DFT results

r2SCAN+rVV10 run on Si(110), with one H on each top Si atom, reaction Si-H* + MoO2Cl2 → Si-(MoO2Cl2·H)*, 1.25 nm² cell (remark: this method missed its lab check on barriers) finished: activation barrier (from the adsorbed state) = 0.82 eV, transition-state energy (relative to the separated reactants) = 0.47 eV
r2SCAN+rVV10 run on a-SiO2 (4.1 OH/nm²), reaction OH* + PhCOOH → C7H5O2* + H2O (PhCOOH = benzoic acid), 1.45 nm² cell (remark: this method missed its lab check on barriers; an unconfirmed saddle; one patch of a glass that a learned potential made; the slab has a lower form) finished: activation barrier (from the adsorbed state) = 1.14 eV, transition-state energy (relative to the separated reactants) = -0.32 eV
optB88-vdW//r2SCAN+rVV10 run on amorphous Si3N4 with 4.3 NH2 and 4.3 NH per nm², reaction N-H* + Ru(EtCp)(dmpd) → N-Ru(EtCp)* + Hdmpd (Ru(EtCp)(dmpd) = (2,4-dimethylpentadienyl)(ethylcyclopentadienyl)ruthenium), 1.16 nm² cell (remark: r2SCAN+rVV10 missed its lab check on barriers; crowded by its periodic images; its edge-sharing tetrahedra may be unusually reactive; one patch of a glass that a learned potential made; the saddle may be that of another motion; the slab has a lower form) finished: activation barrier (from the adsorbed state) = 1.18 eV, transition-state energy (relative to the separated reactants) = 0.06 eV